Calculated properties

Calculations on a C atom (in C4H13N2O3Si; bonded to 2 H, N and O) of the adsorbed product of the step O-SiH(NMe2)2* + O3 → O-SiH(NMe2)(NMeCH2-OOOH)* (earlier: SiH(NMe2)3 binds at O-H and loses NMe2 as HNMe2) on α-cristobalite SiO2 (101) with silanol number αOH = 4.9 nm⁻² (single silanols) (areal coverage of 0.61 per square nanometer) with r²SCAN on r²SCAN+rVV10 geometries (remark: the product may have lower forms) yield a ground-state partial charge on C from Bader analysis of 0.87 e, an atoms-in-molecules (AIM) charge on C with the core vacancy present and its charge counted of -0.27 e and a Bader electron gain ΔN of the adsorbate in response to core ionization (overestimates the transferred charge) of 0.08.